Simulation summary

tetragonal Zr₄Nb₄Mo [I4/mmm]
functional: PET-OMat-S (machine-learned potential)
volume per atom: 20 Å3/atom

tetragonal MoAlGe [I4mm]
functional: SCAN
enthalpy of formation: -0.2 eV per atom

monoclinic Ru₂CuAl [P2/m]
functional: MACE-MPA-0 (machine-learned potential)
volume per atom: 14 Å3/atom

CdSbO2F [P21/m], +2% uniaxial strain along [010]
functional: r2SCAN+D3(BJ)
volume per atom: 15 Å3/atom

monoclinic MnRh₂SO₈ [P2/m]
functional: HSE06
net spin moment: 0.2 μB/atom

cubic SrMnIn₃ [Pm-3m], +2% strain along [001], no Poisson relaxation
functional: LDA
largest atomic spin magnetic moment: 2.037 μB
total energy per atom referenced to zero strain: 4.791 meV per atom
uniaxial stress (tension positive): 2.995 GPa

monoclinic Ag₉Cu [C2/m], +1% uniaxial deformation along [001]
functional: r2SCAN
lattice constant a: 20.11 Å
cell parameter along the b axis: 2.869 Å
length of lattice vector c: 5.889 Å
calculated density: 10.22 g/cm³
average distance from each atom to its closest neighbor: 2.813 Å
distance from silver to the closest atom in its first coordination shell: 2.763 Å

monoclinic Pd₄AuIn [C2/m]
functional: r2SCAN-L
density of states N(E) averaged over approximately EF ± 0.2 eV: 0.431 states/eV per atom